Task: estimate the r²SCAN result for tetragonal SnZn2PtBa (I4mm, no. 107).
Answer: G 23.0 GPa, modulus of elasticity in tension 62.1 GPa, Poisson's ratio 0.35, volumetric mass density 8.32 g cm⁻³, inverse volume compressibility 67.7 GPa and universal anisotropy index (5G_V/G_R + K_V/K_R − 6) 0.98

Q: What does r²SCAN give for trigonal PtCaGeO6 (P-31c, no. 163)?
A: The G is 56.0 GPa, the modulus of elasticity in tension is 145 GPa, the Poisson's ratio is 0.30, the volumetric mass density is 6.00 g cm⁻³, the inverse volume compressibility is 106 GPa and the universal anisotropy index (5G_V/G_R + K_V/K_R − 6) is 0.81.

Q: What does r²SCAN give for rhombohedral Rh3Mg3As (R-3m, no. 166)?
A: The G is 57.2 GPa, the modulus of elasticity in tension is 149 GPa, the Poisson's ratio is 0.30, the volumetric mass density is 6.76 g cm⁻³, the inverse volume compressibility is 122 GPa and the universal anisotropy index (5G_V/G_R + K_V/K_R − 6) is 0.10.

Task: estimate the r²SCAN result for rhombohedral ZnPd2Ca (R-3m, no. 166).
Answer: G 26.4 GPa, modulus of elasticity in tension 68.7 GPa, Poisson's ratio 0.30, volumetric mass density 6.75 g cm⁻³, inverse volume compressibility 52.8 GPa and universal anisotropy index (5G_V/G_R + K_V/K_R − 6) 1.9

Q: What does r²SCAN give for tetragonal Mo4Ta3Hf (P4/mmm, no. 123)?
A: The G is 55.6 GPa, the modulus of elasticity in tension is 154 GPa, the Poisson's ratio is 0.38, the volumetric mass density is 13.5 g cm⁻³, the inverse volume compressibility is 218 GPa and the universal anisotropy index (5G_V/G_R + K_V/K_R − 6) is 0.58.

Q: What does r²SCAN+rVV10 give for SrCaN (P21/m)?
A: The G is 11.6 GPa, the modulus of elasticity in tension is 31.1 GPa, the Poisson's ratio is 0.34, the volumetric mass density is 2.95 g cm⁻³, the inverse volume compressibility is 29.5 GPa and the universal anisotropy index (5G_V/G_R + K_V/K_R − 6) is 26.

Task: estimate the r²SCAN result for rhombohedral sodium gadolinium sulfide (R-3m, no. 166).
Answer: G 31.7 GPa, modulus of elasticity in tension 77.7 GPa, Poisson's ratio 0.23, volumetric mass density 4.38 g cm⁻³, inverse volume compressibility 46.1 GPa and universal anisotropy index (5G_V/G_R + K_V/K_R − 6) 0.39

Q: What does r²SCAN give for monoclinic Rh3Y2Si5 (C2/c, no. 15)?
A: The G is 72.5 GPa, the modulus of elasticity in tension is 188 GPa, the Poisson's ratio is 0.30, the volumetric mass density is 6.40 g cm⁻³, the inverse volume compressibility is 156 GPa and the universal anisotropy index (5G_V/G_R + K_V/K_R − 6) is 0.31.

Q: What does r²SCAN give for hexagonal GaPt2Mg3Y3 (P-62m, no. 189)?
A: The G is 16.7 GPa, the modulus of elasticity in tension is 46.6 GPa, the Poisson's ratio is 0.40, the volumetric mass density is 6.82 g cm⁻³, the inverse volume compressibility is 71.8 GPa and the universal anisotropy index (5G_V/G_R + K_V/K_R − 6) is 25.

Q: What does r²SCAN give for Ba2IrAuGe (P4/nmm)?
A: The G is 12.7 GPa, the modulus of elasticity in tension is 34.1 GPa, the Poisson's ratio is 0.34, the volumetric mass density is 7.86 g cm⁻³, the inverse volume compressibility is 29.7 GPa and the universal anisotropy index (5G_V/G_R + K_V/K_R − 6) is 9.6.

Task: estimate the r²SCAN result for tetragonal SmB2C2 (P4/mbm, no. 127).
Answer: G 133 GPa, modulus of elasticity in tension 321 GPa, Poisson's ratio 0.21, volumetric mass density 6.08 g cm⁻³, inverse volume compressibility 163 GPa and universal anisotropy index (5G_V/G_R + K_V/K_R − 6) 0.76

Task: estimate the r²SCAN+rVV10 result for orthorhombic SnAu2BaS4 (C2221, no. 20).
Answer: G 15.5 GPa, modulus of elasticity in tension 40.8 GPa, Poisson's ratio 0.32, volumetric mass density 6.40 g cm⁻³, inverse volume compressibility 34.4 GPa and universal anisotropy index (5G_V/G_R + K_V/K_R − 6) 0.69
Experiment gives it a density of 6.34 g/cm³ (orthorhombic, calculated from lattice parameters).

Task: estimate the r²SCAN result for LaYRh4 (F-43m).
Answer: G 52.7 GPa, modulus of elasticity in tension 142 GPa, Poisson's ratio 0.35, volumetric mass density 9.74 g cm⁻³, inverse volume compressibility 154 GPa and universal anisotropy index (5G_V/G_R + K_V/K_R − 6) 0.46

Task: estimate the r²SCAN result for hexagonal ordered Ba0.5Ca0.5Pd2Sn (P-6m2, no. 187).
Answer: G 26.1 GPa, modulus of elasticity in tension 67.3 GPa, Poisson's ratio 0.29, volumetric mass density 7.40 g cm⁻³, inverse volume compressibility 47.6 GPa and universal anisotropy index (5G_V/G_R + K_V/K_R − 6) 1.3

Q: What does r²SCAN give for orthorhombic Cu2Pt3Pd3 (Pmmm, no. 47)?
A: The G is 63.5 GPa, the modulus of elasticity in tension is 173 GPa, the Poisson's ratio is 0.36, the volumetric mass density is 15 g cm⁻³, the inverse volume compressibility is 211 GPa and the universal anisotropy index (5G_V/G_R + K_V/K_R − 6) is 0.87.

Q: What does r²SCAN give for trigonal CuPd2Sc3 (P-3m1, no. 164)?
A: The G is 38.7 GPa, the modulus of elasticity in tension is 104 GPa, the Poisson's ratio is 0.35, the volumetric mass density is 6.47 g cm⁻³, the inverse volume compressibility is 112 GPa and the universal anisotropy index (5G_V/G_R + K_V/K_R − 6) is 0.11.

Task: estimate the r²SCAN+rVV10 result for rhombohedral NdKTe2 (R-3m, no. 166).
Answer: G 19.0 GPa, modulus of elasticity in tension 47.1 GPa, Poisson's ratio 0.24, volumetric mass density 4.94 g cm⁻³, inverse volume compressibility 30.1 GPa and universal anisotropy index (5G_V/G_R + K_V/K_R − 6) 0.98

Q: What does r²SCAN give for monoclinic HfBa2F8 (Cm, no. 8)?
A: The G is 27.2 GPa, the modulus of elasticity in tension is 69.8 GPa, the Poisson's ratio is 0.28, the volumetric mass density is 5.92 g cm⁻³, the inverse volume compressibility is 46.9 GPa and the universal anisotropy index (5G_V/G_R + K_V/K_R − 6) is 2.9.

Q: What does r²SCAN+rVV10 give for orthorhombic W2VTaS8 (Pmm2, no. 25)?
A: The G is 35.9 GPa, the modulus of elasticity in tension is 89.0 GPa, the Poisson's ratio is 0.24, the volumetric mass density is 6.47 g cm⁻³, the inverse volume compressibility is 42.2 GPa and the universal anisotropy index (5G_V/G_R + K_V/K_R − 6) is 6.9.

Task: estimate the r²SCAN+U result for MnGaRhO6 (P42nm).
Answer: G 106 GPa, modulus of elasticity in tension 277 GPa, Poisson's ratio 0.30, volumetric mass density 6.03 g cm⁻³, inverse volume compressibility 227 GPa and universal anisotropy index (5G_V/G_R + K_V/K_R − 6) 2.3

Task: estimate the r²SCAN+rVV10 result for monoclinic Sb3Se4 (C2/m, no. 12).
Answer: G 9.1 GPa, modulus of elasticity in tension 25.2 GPa, Poisson's ratio 0.38, volumetric mass density 5.57 g cm⁻³, inverse volume compressibility 35.9 GPa and universal anisotropy index (5G_V/G_R + K_V/K_R − 6) 1.8

Task: estimate the r²SCAN result for orthorhombic Au5PdSr6 (Cmmm, no. 65).
Answer: G 19.5 GPa, modulus of elasticity in tension 50.9 GPa, Poisson's ratio 0.31, volumetric mass density 8.23 g cm⁻³, inverse volume compressibility 44.3 GPa and universal anisotropy index (5G_V/G_R + K_V/K_R − 6) 0.01

Q: What does r²SCAN give for SmOs2Si2 (I4/mmm)?
A: The G is 94.4 GPa, the modulus of elasticity in tension is 238 GPa, the Poisson's ratio is 0.26, the volumetric mass density is 11.4 g cm⁻³, the inverse volume compressibility is 166 GPa and the universal anisotropy index (5G_V/G_R + K_V/K_R − 6) is 0.16.

Task: estimate the r²SCAN result for YbCu2Ge2 (I4/mmm).
Answer: G 49.5 GPa, modulus of elasticity in tension 127 GPa, Poisson's ratio 0.28, volumetric mass density 8.84 g cm⁻³, inverse volume compressibility 96.6 GPa and universal anisotropy index (5G_V/G_R + K_V/K_R − 6) 0.27